Simulation summary

DFT-PBEsol predicts that Ga2CuTlTe4 (space group I-42m) has an enthalpy of formation of -0.09 eV atom⁻¹.
DFT-r2SCAN predicts that GaCo3 (space group Fm-3m) has a DOS within ~0.2 eV of E_F of 0.819 states/eV per atom, a ⟨v_F⟩ of 3.278 10⁵ m/s, a spin polarisation near the Fermi level of -63.21 %, an isotropic shear modulus μ (Hill approximation) of 78.33 GPa, a modulus of elasticity (Hill average) of 204.9 GPa and an elastic tensor component C11 of 227.7 GPa.
optB88-vdW gives Mo4Te5S3 (space group Cm) a theoretical bandgap energy of 0.63 eV.
HSE06+D3 gives monoclinic benzene (C6H6) (space group P2_1/c) an electron effective mass m* of 1.44 m_e.
BEEF-vdW predicts that Sr3CaAg8 (space group C2) (at 0.5 GPa) has a theoretical bandgap energy of 0.00 eV.
vdW-DF gives CdAuKS2 (space group P2/c) a theoretical min. direct gap of 2.648 eV.
DFT-HSE06 predicts that Sc2MgSe2Te2 (space group C2) (in the MgAl2Se2Te2 lattice) has a theoretical min. direct gap of 2.379 eV.
DFT-PBEsol gives AgSc2CSn (space group P4/mmm) a DOS within ~0.2 eV of E_F of 0.403 states/eV per atom.
rVV10 predicts that CoRh5 (space group P-3m1) (-0.5% biaxial strain parallel to (0001)) has a mean atomic volume of 13.9 A^3/atom.
SevenNet-0 (machine-learned potential) predicts that Zn4HgO5 (space group I4/m) has an elastic tensor component C44 of 60.94 GPa, a Hill-averaged Poisson ratio of 0.377, a longitudinal acoustic velocity (polycrystalline average) of 4.626 km s⁻¹, a transverse elastic wave velocity in the polycrystal of 2.055 km s⁻¹ and a Debye temperature (elastic) of 307.7 K.
DFT-HSE06 gives Al6CoLa (space group P4/mmm) an elastic tensor component C33 of 166.0 GPa, an elastic tensor component C44 of 54.02 GPa, a Hill-averaged Poisson ratio of 0.248, a longitudinal acoustic velocity (polycrystalline average) of 6.385 km s⁻¹, a transverse elastic wave velocity in the polycrystal of 3.695 km s⁻¹ and a Debye temperature (elastic) of 462.2 K.
DFT-r2SCAN gives Mo5MgS8 (space group F-43m) an isotropic shear modulus μ (Hill approximation) of 41.50 GPa, a modulus of elasticity (Hill average) of 112.6 GPa, an elastic tensor component C11 of 183.3 GPa, an elastic tensor component C12 of 104.8 GPa and an elastic tensor component C44 of 43.03 GPa.
DFT-HSE06 predicts that Ni2MoW5 (space group P-4m2) has an enthalpy of formation of 0.25 eV atom⁻¹.
DFT-r2SCAN gives BiSr2SbO4BrCl (space group Pm) (at a pressure of 2 GPa) a mean atomic volume of 21.2 A^3/atom.
DFT-r2SCAN predicts that Hg4CoY5 (space group P4/mmm) has a theoretical bandgap energy of 0.00 eV.
DFT-r2SCAN gives C16H11N3 (space group P-1) (at 3 GPa) an electron effective mass m* of 4.35 m_e.